Calculated properties

## Mg and Ta co-doped wurtzite GaN (16.7% and 8.33% of cation sites, respectively), zero external stress, single Ga₃₆Mg₈Ta₄N₄₈ SQS cell, lowest-lying free (unconstrained) switching path found, 48-f.u. cell
HSE06 on r²SCAN+rVV10 geometries results
remark: not checked against measurements
switching barrier: 97.2 meV per formula unit

## missing O atom with added N near the SiO₂/Si(001) interface (model 3), distance from interface 1 into the Si: 0.3 Å
r²SCAN results
remark: one site in one model; a metastable level in HSE06; the same calculation in HSE06 missed its lab check
transition level above valence band of Si (0/-1): 0.20 eV

## cubic Y2O3 in Ia-3, N on O's site next to Si on Y's site, charge +3, spin 1/2, on the Y site with 6 O at a mean 2.28 Å, about C1 symmetry, nucleus: Si with 3 O at 1.64 to 1.66 Å and 1 N at 1.81 Å, part of the defect, 1.81 Å from the atom with the most spin
HSE06 results
remark: the isotropic part lacks core polarization
isotropic ²⁹Si hyperfine coupling a: 27.2 MHz
axial ²⁹Si hyperfine coupling b (A∥ = a + 2b): 0.41 MHz

## aqueous cleavage of the Y-O bond of Y(OH)₂(H₂O)-OSi(OH)₃ (a cluster model of a silicate of Y) by water, hydrolysis in pure water, 3 additional explicit water molecules
ωB97M-V/SMD//B3LYP-D4 results
remark: this method missed its lab check; the metal has fewer neighbors than in many solids, so may react far more easily than its film; the metal may hold too few waters; ωB97M-V's barriers on metals are below measured ones; forms with a further bridge, which can be much lower, were left out
gas-phase electronic part of the Gibbs energy barrier at 25 °C: 80.7 kJ/mol
continuum solvation part of the Gibbs energy barrier at 25 °C: -49.6 kJ/mol
zero-point part of the Gibbs energy barrier at 25 °C: -3.6 kJ/mol
thermal enthalpy part of the Gibbs energy barrier at 25 °C: -1.9 kJ/mol
entropic (-TΔS) part of the Gibbs energy barrier at 25 °C: 5.2 kJ/mol

## α-Al2O3 in R-3c, C on Al's site, net spin 0 μB at charge -1 and 1 μB at charge -2, in a metastable form at charge -1
r²SCAN + one-dimensional multiphonon theory with HSE06 coupling results
remark: it has rearranged away from the named sites; one charge is never the lowest (negative U); one vibration describes it poorly; such values missed their lab check badly, and real capture can be far faster
direct multiphonon capture cross-section at 300 K (electron capture at charge -1): 1.1e-17 cm²

## Ru/Si-terminated CsCl-type RuSi(110) precovered with 15.4 F per nm², with H₂ adsorbed, simulation cell of 0.97 nm² in the surface plane
optB88-vdW//rev-vdW-DF2 results
remark: the same calculation in rev-vdW-DF2 missed its lab check on clean surfaces; the surface itself rearranges; the layer rearranges into a lower form than its reference; an adsorbed state may be short-lived; the layer has a lower arrangement that the search missed; the search may have missed a lower arrangement of the layer; may include a further rebuilding of the surface; the layer is metastable
adsorption energy (negative if bound): 0.55 eV
change in adsorption energy from the clean surface (positive if weaker): 0.81 eV

## amorphous Ga₂O₃, O atom (bonded to 3 Ga at 1.84 to 1.94 Å) (the 2nd highest in coupling of 3 such), no defects, quench #5
r²SCAN with semicore states results
remark: such values missed their lab check; a learned potential made the glass
quadrupole coupling C_Q of ¹⁷O: 4.21 MHz

## Si₂CN₄ in No. 41, carbon-site cobalt
r²SCAN results
unpaired electrons (charge 0): 3
unpaired electrons (charge -2): 3
unpaired electrons (charge -3): 2
local moment on the Co atom (charge 0, in its PAW sphere): 2.05 μB
local moment on the Co atom (charge -2, in its PAW sphere): 2.42 μB
local moment on the Co atom (charge -3, in its PAW sphere): 1.74 μB

## a-InGaZnO (In:Ga:Zn = 2:1:3) with one O atom replaced by F, threefold O site in the pristine host, with Ga at 1.78 Å and Zn at 1.88 and 1.97 Å
DD-PBE0 results
remark: a learned potential made the glass; not checked against measurements; one site in one model
Fermi level, counted upwards from the conduction band minimum, at which the ion takes two electrons and parts into a neutral O vacancy and a distant ion (charge +1): 0.30 eV

## Re_Ta in a-Ta₄N, mean across local environments, one per site
PBEsol on r²SCAN geometries results
remark: not checked against measurements; a learned potential made the glass
substitution energy (against bulk Re and bulk Ta): 0.36 eV

## Zr substituting for one Si atom in the top layer of the Ni/Si-terminated NiSi(111) surface, unit cell with b < a < c
rev-vdW-DF2 results
height of Zr above the clean surface's top atoms: 0.26 Å
displacement of Zr from the lattice site: 0.46 Å
distance from Zr to the nearest Ni: 2.50 Å
distance from Zr to the nearest Si: 2.81 Å
Bader charge of Zr: 1.37 e
largest displacement of a host atom: 0.38 Å

## otherwise clean GaP(110), reaction H* + H* → H2(g) (recombinative desorption) at two top atoms that face each other across a trough (Ga-H and P-H), periodic cell with a 1.25 nm² cross section
HSE06-D3(BJ)//r²SCAN+rVV10 results
remark: its k-points omit Γ, so the gap may be too wide
lowest unoccupied level of the slab (after the step, with any gaseous product gone, relative to vacuum): -3.70 eV

## amorphous SiOCN with 11 at.% H (Si₄₀O₄₀N₁₈C₁₀H₁₄ model), reaction Si-N + H2S → Si-SH + H-N of one molecule with one Si-N bond, one representative 1.74 Å bond, attacked Si coordinated by 2 O and 2 N, leaving N by 3 Si at 107° and 124° to that bond
PBE0-D3(BJ) on r²SCAN+rVV10 geometries results
remark: barely checked against measurements; the glass is a bond-switching model; probably about 0.2 eV too low, to judge by coupled cluster on molecules
transition-state energy (relative to the free gas and the empty glass): 2.00 eV
activation barrier (from the molecule's lowest state beside the bond): 2.66 eV

## a-WO₃, reaction W-O + H2 → W-H + H-O of one molecule with one W-O bond, at one typical W–O bond of length 1.69 Å, with 5 O on the attacked W and 1 W on the leaving O
PBE0-D3(BJ) on r²SCAN+rVV10 geometries results
remark: barely checked against measurements; a learned potential made the glass; its cells are open ones, with large voids; probably about 0.2 eV too low, to judge by coupled cluster on molecules; the search is unsure in glasses with a metal; reducing the cations instead may be far more favourable; the attacked bond doesn't fully break
transition-state energy (relative to the free gas and the empty glass): 1.87 eV
activation barrier (from the molecule's lowest state beside the bond): 1.95 eV

## one Ga atom on free-standing monolayer 1H-MoSe2 with a vacancy of one Mo and all its six Se neighbours, where it lands, in a periodic sheet of 74 atoms
r²SCAN+rVV10 results
highest filled level relative to the vacuum (on the atom's side): -5.45 eV
lowest empty level relative to the vacuum (on the atom's side): -5.17 eV

## Ir in place of one Rh atom 5.2 Å below the Rh(110) surface
rev-vdW-DF2 results
remark: this method missed its lab check on pure metals
substitution energy (Ir taken from solid Ir, Rh returned to solid Rh): -0.06 eV

## GaAs, defect pair of gallium-site beryllium and the lithium interstitial, charge 0, C3v symmetry, local vibrational mode: the 2nd highest of 4, 2-fold degenerate
r²SCAN results
remark: may depend on the cell's size and k-points
share of the mode's kinetic energy (on the defect's Be): 0.86
share of the mode's kinetic energy (on the defect's Li): 0.06
share of the mode's kinetic energy (on an As 2.35 Å from the defect's Be, the highest in share of 3 such): 0.02
share of the mode's kinetic energy (on an As 2.35 Å from the defect's Be, the 2nd highest in share of 3 such): 0.02
share of the mode's kinetic energy (on an As 2.35 Å from the defect's Be, the 3rd highest in share of 3 such): 0.02

## oxidative attack of HO₂⁻ on the Si–Si bond of the Si(SiH₃)F₂–SiH₃ cluster model of Si in water, 6 additional explicit water molecules, 1 M etchant, stepwise oxidation
ωB97M-V/C-PCM//B3LYP-D4 results
remark: this method missed its lab check
Gibbs energy of the reactant complex relative to the separated reactants (25 °C): 10.3 kJ/mol
Gibbs energy of the first intermediate relative to the separated reactants (adduct, 25 °C): 0.1 kJ/mol
Gibbs energy of the second transition state relative to the separated reactants (H transfer, 25 °C): 10.2 kJ/mol
Gibbs energy of the second intermediate relative to the separated reactants (adduct, 25 °C): -46.0 kJ/mol
Gibbs energy of the third transition state relative to the separated reactants (Si-O forms, Si-Si breaks, O-O breaks and H transfer, 25 °C): -14.4 kJ/mol
Gibbs energy of the product complex relative to the separated reactants (25 °C): -600.2 kJ/mol

## am-HfO₂ with a surface F concentration of 6.7 at./nm², surface Hf atom (bonded to 5 O and F, and to Cl of the adsorbate; 3.4 Å below the adsorbate-free surface's top heavy atom) beside intact adsorbed AlCl3, adsorption density 0.84 nm⁻²
PBEsol ΔSCF on r²SCAN+rVV10 geometries results
remark: its lab check passed, but had no case like this; one small patch, and a learned potential made the glass; the surface is metastable, as it has a lower form; less sure for a transition metal in a compound
core-level Hf 4f7/2 binding-energy shift (relative to the substrate's own line): 0.56 eV

## polar orthorhombic (Pca21) HfO₂ with V on 12.5% of the cation sites and N on 6.25% of the anion sites, mechanically free, single Hf₂₈V₄O₆₀N₄ SQS, monodomain, long axis as 1, polarization as 3, sign of P taken from the fluorite reference
r²SCAN results
remark: not checked against measurements
elastic constant C11: 236 GPa
elastic constant C22: 383 GPa
elastic constant C33: 356 GPa
elastic constant C23: 133 GPa
elastic constant C13: 57 GPa
elastic constant C12: 115 GPa

## the aqueous equilibrium [Fe(C3H4N2)(H2O)5]²⁺ + C3H4N2 ⇌ [Fe(C3H4N2)2(H2O)4]²⁺ + H2O, ligand, in any protonation state: pyrazole
r²SCAN-D4/SMD//B3LYP-D4 with 12 explicit outer waters results
remark: the same calculation in ωB97M-V/SMD missed its lab check; the method's mean absolute error on like measurements is 2.9 log units
log10 of the binding constant at 25 °C: -0.2

## AlSb in No. 216, substitutional O on the Sb site at the Al-core 30° Shockley partial, Burgers vector 1/6⟨112⟩, line along ⟨110⟩, glide plane (111), core structure: glide set, with its core atoms paired along the line, one defect per 17.5 Å of line
HSE06 on r²SCAN geometries results
remark: the same calculation in r2SCAN missed its lab check in Si; includes the potential of a charged line, which depends on the cell
binding energy to the dislocation (positive if they attract, Fermi level at mid-gap, charge +1 at the core and -1 in the bulk): 1.02 eV
binding energy to the dislocation (positive if they attract, charge +1): 1.33 eV
binding energy to the dislocation (positive if they attract, charge -1): 0.93 eV

## amorphous SiO₂ network averaging 1/6 OH group per Si atom (model stoichiometry Si₃₆O₇₅H₆), reaction Si-O + CH3OH → Si-OCH3 + H-O of one molecule with one Si-O bond, minimum over the sampled bonds of this type
r²SCAN on r²SCAN+rVV10 geometries results
remark: the same calculation in r2SCAN+rVV10 missed its lab check on reaction energies; the glass is a bond-switching model
reaction energy (from the free gas and the empty glass, negative if favourable): -0.35 eV

## fluorinated wz-ZnO(10-10), 11.9 F nm⁻², ligand transfer F* + B(CH3)3 → CH3* + BF(CH3)2, which hands CH3 to a top Zn atom (originally bonded to 4 F and 1 O), lateral cell area of 1.34 nm²
r²SCAN+rVV10 results
remark: not checked against measurements; the surface is metastable, as it has a lower form
energy of the most strongly bound state found (relative to the separated reactants): -0.81 eV
reaction energy (from the most strongly bound state found to the separated products): 0.79 eV

## amorphous SiO₂ slab carrying 4.1 F atoms per nm² of surface, etch step (*O)SiF3 + COF2(g) → *OCOF + SiF4(g) (COF2 breaking the last Si-O back bond; once the site has reacted with 2 HF), initial coordination shell of the reacting Si: 3 F at 1.56, 1.57 and 1.57 Å plus 1 O at 1.60 Å, scissile bond 1.60 Å, supercell area 1.45 nm²
rev-vdW-DF2//r²SCAN+rVV10 results
remark: r2SCAN+rVV10 missed its lab check on barriers; one patch of a glass that a learned potential made; one site of one small amorphous model; the surface is metastable, as it has a lower form
activation barrier (from the adsorbed state): 2.23 eV
transition-state energy (relative to the separated reactants): 1.93 eV
reverse barrier (from the adsorbed products): 2.12 eV

## atomic H on Ir(211) pre-covered by 1,1,1,5,5,5-hexafluoropentane-2,4-dionate at 1.6 per nm², 1.82 nm² cell, hfac: hexafluoroacetylacetonate
r²SCAN+rVV10//rev-vdW-DF2 results
remark: the same calculation in rev-vdW-DF2 missed its lab check on clean surfaces; the clean surface's cell may differ in width
change in adsorption energy from the clean surface (positive if weaker): 0.05 eV

## excess nitrogen atom in a-W₆₄B₂₀N₁₆, no ZPVE, mean of per-cell values
PBEsol on rescaled r²SCAN geometries results
remark: not checked against measurements; a site's energy may be too low, if the glass itself settled; a most stable site has a host atom moved to another place, and a lower one may have been missed; a cell of the glass isn't fully settled; the settled glass's own saddles weren't calculated, which makes the barrier unsure; exchange with the host's own atoms wasn't searched, and may be easier; for H in metallic glasses such barriers are mostly above the measured ones; a learned potential made the glass
activation energy of diffusion: 2.46 eV

## S-decorated V_N near the interface between SiO₂ and the polar GaN surfaces, 1.3 Å into the GaN from its (0001) gallium-face interface with SiO₂ (interface 1)
HISS results
remark: one site in one model; the defect moves or rebonds away from this site; the same calculation in HSE06 missed its lab check
transition level above valence band of GaN (+1/0): 3.63 eV

## Nb_Zn-doped MgZnO₂ (Pmc21) at 6.25% site fraction, 1.3×10²¹ Nb/cm³, ordered alloy, periodically repeated neutral dopants, lattice constants fixed at the undoped r2SCAN values, no SOC
HSE06 on r²SCAN geometries results
remark: not checked against measurements
shift of the valence band edge on doping (aligned at the host's cores): -0.061 eV
spectral weight kept by the valence band edge: 87 %
share of the valence band edge on Nb: 0.1 %
shift of the conduction band edge on doping (aligned at the host's cores): -0.166 eV
spectral weight kept by the conduction band edge: 96 %
share of the conduction band edge on Nb: 1.6 %

## polar orthorhombic (Pca21) ZrO2 with Sc on 12.5% of the cation sites and compensating vacancies on 3.12% of the O sites, clamped to the polar phase's (001) plane at 0% biaxial strain, in its own lowest orientation, one quasi-random Zr28Sc4O62 cell
r²SCAN+rVV10 results
remark: not checked against measurements
energy relative to the polar Pca21 film: 0.0 meV per formula unit

## hydrogen-terminated silicon (110) with one Si-H bond per top-layer atom, etch step (*Si)(*SiH)SiH2 → the surface without it + SiH2(g) (SiH2 leaving; once the site has reacted with 1 H2), periodic slab with a lateral area of 1.25 nm²
rev-vdW-DF2//r²SCAN+rVV10 results
remark: r2SCAN+rVV10 missed its lab check on desorption
reaction energy (to the separated products): 3.03 eV

## InGaZnO₄ quenched into the amorphous state at 270 K ps⁻¹, Zn atom (bonded to 4 O; 3.98 Å from the defect) at interstitial H (charge +1; as a hydroxyl; nearest metals Zn at 2.6 Å, In at 2.6 Å, In at 2.7 Å, Zn at 2.9 Å and Ga at 3.2 Å)
r²SCAN results
remark: such values missed their lab check; a learned potential made the glass; includes a lasting rearrangement of the glass
quadrupole coupling C_Q of ⁶⁷Zn: 25.0 MHz
field-gradient asymmetry η: 0.78